## ZrTiN2 (P4/mmm), (110) surface, 4.5 Å film
GGA-PBE results
density of states within about 0.2 eV of the Fermi level: 0.574 states/eV per atom

## Zr₂CN(110) (P4/mmm, tetragonal), 9.2 Å thick layer
GGA-PBEsol results
density of states within about 0.2 eV of the Fermi level: 0.193 states/eV per atom

## PtNiGe₂(010) (Pmc2₁, orthorhombic), 5.9 Å thick layer
DFT-LDA results
density of states within about 0.2 eV of the Fermi level: 0.609 states/eV per atom

## LaNi₂Si(112̄0) (R3̄m, rhombohedral), 6.0 Å thick layer
GGA-PBEsol results
density of states within about 0.2 eV of the Fermi level: 1.016 states/eV per atom

## GaCo, (110) thin film, ≈12 Å thick, Ga → Al substitution at the outermost Ga sites
revPBE results
density of states within about 0.2 eV of the Fermi level: 0.611 states/eV per atom

## Zr2Si (I4/mcm), (101) surface, 10.3 Å film
vdW-DF-cx results
density of states within about 0.2 eV of the Fermi level: 0.768 states/eV per atom

## CoPdGe(100) (P4/nmm, tetragonal), 7.1 Å thick layer
r²SCAN results
density of states within about 0.2 eV of the Fermi level: 0.549 states/eV per atom
spin polarisation near the Fermi level: -19.34 %
largest spin moment on one atom: 1.749 μB

## NbMoSe₄ (Cm, monoclinic)
r2SCAN+D3(BJ)-ATM results
density of states within about 0.2 eV of the Fermi level: 0.518 states/eV per atom

## SnSi4C3Ge2 (P3m1)
GGA-PBEsol results
density of states within about 0.2 eV of the Fermi level: 0.149 states/eV per atom

## TaMnGe₄(100) (C2/m, monoclinic), 4.1 Å thick layer
GGA-PBEsol results
density of states within about 0.2 eV of the Fermi level: 0.798 states/eV per atom
spin polarisation near the Fermi level: -3.72 %
largest spin moment on one atom: 2.591 μB

## platinum(001), 13.9 Å thick layer
GGA-PBE results
density of states within about 0.2 eV of the Fermi level: 1.983 states/eV per atom

## NbWO₄(100) (Cmmm, orthorhombic), 13.9 Å thick layer
DFT-LDA results
density of states within about 0.2 eV of the Fermi level: 0.511 states/eV per atom